gaseous MnCp(CO)2(NCMe) (name: (acetonitrile)dicarbonyl(cyclopentadienyl)manganese) was studied in G0W0@ωB97X-D3(BJ)//ωB97X-D3(BJ) (remark: not checked against measurements), where its binding energy of occupied level 25 (counted from the highest, with levels of like energy grouped) equals 33.1 eV.

Within DFT (r2SCAN), the Hg_Al defect in corundum (Al2O3) (net magnetization 2 μB (q = +1), 1 μB (q = 0)) (remark: such energies were too low in their lab check) is found to have a vertical emission energy if radiative (electron capture at charge +1) of 5.19 eV, a vertical photoionization energy (electron release from charge 0) of 6.96 eV, a vertical emission energy if radiative (hole capture at charge 0) of 0.19 eV and a vertical photoionization energy (hole release from charge +1) of 1.96 eV.